Simulation summary

With WC, we obtain for NiAs-type CrSb an average DOS within approximately ±0.2 eV of the Fermi level of 0.558 states/eV per atom, an avg. Fermi velocity vF of 4.672 10⁵ m/s, a spin polarization ratio near the Fermi energy of 32.29 % and a highest spin moment of any atom of 2.820 μ_B. When it is measured, the ordered moment is 2.7 μB (hexagonal, for Cr, neutron diffraction).